Crystal & System & Functional & Remark & Result \\
\hline
α-cristobalite SiO2(101) with 2.4 OSiMe3 and 2.4 OH per nm² & recoil ejection of CH3 from the surface, kick along the outward normal to the group CH3 as a whole, which has 1 C-Si bond to the surface and whose C lies 1.00 Å below the highest atom, 1.63 nm² cell at 0 K & r²SCAN & not checked against measurements & rigid separation energy of neutral CH₃ from the surface (no atoms relaxed) 4.26 eV \\
(2×1)-reconstructed Si(100) surface with one H per dimer atom, of which 3.4 per nm² are then replaced with Cl & recoil ejection of Cl from the surface, Cl knocked outward at 0° to the surface normal, no atom higher, 1 Cl-Si bond to the substrate, 1.18 nm² supercell at 0 K & r²SCAN & this method missed its lab check on differences between elements' cohesive energies & unrelaxed removal energy of neutral Cl (all atoms fixed) 4.12 eV \\